Within ωB97M-V/C-PCM//B3LYP-D4, the aqueous cleavage of the Zn-O bond of Zn(OH)(H2O)2-OZn(OH)(H2O)2 (a cluster model of an oxide of In, Ga, Zn or Sn, such as IGZO or ITO) by HF2⁻ with NH4⁺ (extra explicit H2O: 3, etchant: 1 mol/L, preassociated, pathway: metal binds incoming ligand first) (remark: this method missed its lab check; the metal has fewer neighbors than in many solids, so may react far more easily than its film; the metal may hold too few waters; ωB97M-V's barriers on metals are below measured ones; forms with a further bridge, which can be much lower, were left out) is found to have an activation free energy at 25 °C (largest rise from the reactants or any earlier minimum, on or off the pathway) of 45.7 kJ/mol and a log10 of the reaction rate per bond in 1/s from the Eyring equation at 25 °C with the preassociated etchant complex at 1 M of 4.8.

the gas-phase reaction SiH3(iBu) → SiH4 + Me2C=CH2 was studied in transition-state theory on CCSD(T)//PBE0-D3(BJ) (remark: not checked against measurements), where its log10 of the high-pressure-limit rate constant in s⁻¹ at 200 °C equals -21.4, its log10 of the high-pressure-limit rate constant in s⁻¹ at 300 °C equals -15.5 and its log10 of the high-pressure-limit rate constant in s⁻¹ at 400 °C equals -11.3.

Within r2SCAN, cubic Laves phase Al2Lu in #227 (r²SCAN geometry) is found to have a ballistic conductance per unit area across the (001) plane of 0.519 ×10¹⁵ S/m², a ballistic conductance per unit area across the (110) plane of 0.534 ×10¹⁵ S/m² and a ballistic conductance per unit area across the (111) plane of 0.540 ×10¹⁵ S/m².

Within r²SCAN ΔSCF on r²SCAN+rVV10 geometries, a Si atom (in C6H16NSi; bonded to 2 H and N, and to O of the surface) of reacted SiH3(NiPr2) (split into C6H16NSi (on O) and H (on Hf)) on bare monoclinic-phase HfO2 (-111) substrate (surface concentration Γ = 0.76 nm⁻²) (remark: not checked against measurements; other products may be lower) is found to have a Si 2p3/2 binding energy shift relative to Si bonded to 3 H and N in gas-phase SiH3(NiPr2) of 0.23 eV, an initial-state part of the Si 2p3/2 shift (relative to Si bonded to 3 H and N in gaseous SiH3(NiPr2)) of 1.45 eV and a final-state (screening) part of the Si 2p3/2 shift (relative to Si bonded to 3 H and N in gaseous SiH3(NiPr2)) of -1.22 eV.

Within r²SCAN+rVV10//rev-vdW-DF2, gaseous ZrC14H28O5 in the saturated vapor over solid Zr2(acac)2(OiPr)6 (molecular crystal, space group P-1, 1 formula unit per primitive cell) (remark: the same calculation in rev-vdW-DF2 missed its lab check on differences between like compounds; melting and decomposition are ignored; the volume may be wrong, to judge by measurements) is found to have a gas-phase mole fraction at the 1 Torr saturation temperature of 0.00099.

Within CCSD(T)//ωB97X-D3(BJ), the Nb(OH)3⁺ + OH⁻ channel in the electron-impact ion-pair dissociation of gas-phase Nb(OH)4 (remark: not checked against measurements) is found to have a thermochemical onset at 0 K of 8.98 eV.

Within LDA, wz-GaN ((0001) film, biaxial strain ε = +1%, lowest-lying unconstrained +P to −P path found, 48 f.u.) (remark: not checked against measurements) is found to have a polarisation switching barrier of 121.6 meV per formula unit.

A defect pair of a vacancy on the O sublattice and N replacing O in argutite (germanium dioxide) (charge +2, spin 1/2, about C2v symmetry, nucleus: O with 3 Ge at 1.87 to 1.90 Å, 5.15 Å from the atom with the most spin, mean of 4 alike) was studied in HSE06, where its isotropic ¹⁷O hyperfine constant A_iso equals -0.54 MHz, its A_dip(¹⁷O) (A∥ = A_iso + 2A_dip) equals -0.38 MHz, its nuclear quadrupole coupling constant of ¹⁷O equals 8.03 MHz, its EFG asymmetry parameter η equals 0.11, its spin-up minus spin-down electron count in the atom's Voronoi cell equals 0.002 electrons and its spin-up minus spin-down p occupation in the atom's PAW sphere equals 0.001 electrons.

Within r²SCAN+rVV10, AlN (wurtzite), Mg content 16.7% and Zr content 16.7% of cation sites ((0001) thin film under -2% biaxial strain, one quasirandom Al32Mg8Zr8N48 supercell) (remark: this method missed its lab check) is found to have an ordinary component of the high-frequency dielectric tensor, E ⊥ c of 4.93 and an ion-clamped dielectric constant parallel to c of 5.14.

the gas-phase electron-impact dissociative ionization MnCl + e⁻ → Mn⁺ + Cl + 2e⁻ was studied in ωB97M-V//ωB97X-D3(BJ) (remark: not checked against measurements), where its thermochemical onset at 0 K equals 10.89 eV.

a V_O–H complex near the a-Al2O3/bixbyite In2O3(001) interface (in bixbyite In2O3, 7.3 Å from interface 1) was studied in HSE06 (remark: one site in one model; the passivant doesn't stay bonded at the defect; not checked against measurements), where its energy required to remove the H atom to a free neutral atom at fixed defect charge +2 equals 1.82 eV.

Within LDA on PBEsol geometries, Ge randomly substituted for Si in orthorhombic NiSi (nickel monosilicide) in #62 (6.2 defects per 100 lattice sites, i.e. 12% of the Si sublattice) is found to have a density of states at the Fermi level of 0.27 states/(eV atom).

A surface O atom (bonded to Ga, Zn and In, and to Zn of the adsorbate; 1.9 Å below the adsorbate-free surface's top heavy atom) beside intact adsorbed ZnCl2 on pristine surface of amorphous InGaZnO4 (surface concentration Γ = 0.86 nm⁻²) was studied in PBEsol ΔSCF on r²SCAN+rVV10 geometries (remark: its lab check passed, but had no case like this; one small patch, and a learned potential made the glass), where its O 1s XPS binding energy referred to the vacuum level of the surface before adsorption and calibrated to a single measured peak equals 536.64 eV and its O 1s chemical shift referenced to the substrate's own O 1s line equals 0.55 eV.

the gas-phase dissociative ionization e⁻ + SnHCl2 → SnHCl + Cl⁺ + 2 e⁻ was studied in CCSD(T)//ωB97X-D3(BJ) (remark: not checked against measurements), where its thermochemical onset at 0 K equals 15.28 eV.

Within rev-vdW-DF2//r²SCAN+rVV10, the reaction Sn* + 4 F* + 4 CH4(g) → Sn vacancy + Sn(CH3)4(g) + 4 HF(g) at a top Sn atom (originally bonded to 5 O and 1 F) on fluorinated rutile SnO2(110) slab with 9.3 surface F per nm² (1.29 nm² surface cell) (remark: r2SCAN+rVV10 missed its lab check on which materials etch; sensitive to the slab's thickness; the last uptake includes an O atom's return to its site) is found to have an energy change of the overall reaction per etched atom of 7.72 eV.

The reaction SnCl2(g) + H* → SnHCl2* (insertion in a surface bond) at a surface Ge atom next to Ge on 2×1-reconstructed silicon (001) surface passivated with hydrogen (2.36 nm² supercell) was studied in HSE06-D3(BJ)//r²SCAN+rVV10 with a ωB97M-V cluster correction (remark: not checked against measurements), where its ΔE_ads of the pre-reaction complex (negative when bound) equals -0.70 eV and its reaction energy relative to the separated reactants equals -0.71 eV.

Within r2SCAN, an In atom (bonded to 5 O; 3.69 Å from the defect) at an O vacancy (charge 0; the missing O was bonded to 1 In and 3 Zn; nearest metals Zn at 1.7 Å, In at 1.9 Å, Zn at 2.1 Å, Zn at 2.4 Å and Zn at 3.2 Å) in amorphous In-Zn mixed oxide with a molar In-to-Zn ratio of 1:3 (remark: such values missed their lab check, which had only other elements; a learned potential made the glass; it may ionize in a larger cell) is found to have a ¹¹⁵In nuclear quadrupole coupling constant (C_Q) of 173 MHz and an EFG asymmetry parameter η of 0.30.

An O atom (bonded to 2 In and 2 Zn at 2.01 to 2.19 Å) in amorphous In-Ga-Zn oxide (In:Ga:Zn = 3:1:2) (defect-free, quenched sample 6) was studied in HSE06 on r²SCAN geometries (remark: such values missed their lab check; a learned potential made the glass), where its oxygen-17 quadrupolar coupling C_Q equals 2.40 MHz.

Within CCSD(T)//ωB97X-D3(BJ), gaseous OsS (name: osmium monosulfide) (remark: not checked against measurements; includes a large, rough spin-orbit shift) is found to have a vertical first electron affinity of 2.25 eV, an adiabatic electron affinity of 2.27 eV and a VDE (anion) of 2.27 eV.

Within RPBE//rev-vdW-DF2, the bond scission of adsorbed Ni(CO)4 that gives Ni(CO)3* and CO* on the Si-terminated (111) surface of NiSi2 (remark: this method puts whole depositions too far uphill) is found to have a reaction energy with each species adsorbed separately of 0.28 eV.

Within optB88-vdW//rev-vdW-DF2, a cyclo[C(CH2CH3)(SiH3)CHCHCHCH] adsorbate on CsCl-type RuSi(110), Ru/Si-terminated (remark: the same calculation in rev-vdW-DF2 missed its lab check on binding energies) is found to have a free energy of adsorption with harmonic vibrational contributions at 200 °C and 10 Pa of -0.65 eV, a free energy of adsorption with harmonic vibrational contributions at 300 °C and 10 Pa of -0.33 eV and a free energy of adsorption with harmonic vibrational contributions at 400 °C and 10 Pa of -0.01 eV.

Within optB88-vdW//rev-vdW-DF2, the reaction Ti(CH2)* → Ti* + CH2* on Si-terminated TiSi(210) (axes b < c < a) (remark: the same calculation in rev-vdW-DF2 missed its lab check) is found to have a forward activation barrier from the adsorbed reactant of 0.56 eV.

The reaction [C5H7O2]* + Mo(NtBu)2(NMe2)2 → NMe2* + [C5H7O2]Mo(NtBu)2(NMe2) (Mo(NtBu)2(NMe2)2 = bis(tert-butylimido)bis(dimethylamido)molybdenum) at a full inhibitor layer of acetylacetone (enol) (bound by Hacac + NH2* → C5H7O2* + NH3; 3.4 per nm²) on NH2/NH-terminated amorphous Si3N4 (4.3 NH2/nm², 4.3 NH/nm²) (lateral cell area 1.16 nm², under 10 Pa of gas) was studied in transition-state theory on optB88-vdW//r²SCAN+rVV10 (remark: not checked against measurements; crowded by its periodic images; from a constrained structure, not a true saddle; its edge-sharing tetrahedra may be unusually reactive; one patch of a glass that a learned potential made; the slab has a lower form; with estimated vibrations), where its Arrhenius parameter Ea for the rate constant from the adsorbed state at 250 °C equals 5.65 eV and its common logarithm of the forward reaction rate coefficient (per second, from the adsorbed state) at 250 °C equals -43.8.

Within rev-vdW-DF2, RuF adsorbed on Ru(0001) precovered with 9.8 NH per nm² (1.02 nm² cell) is found to have a shortest Ru_ads–Ru_surf distance of 2.33 Å and a Ru–F bond distance in the adsorbate of 1.94 Å.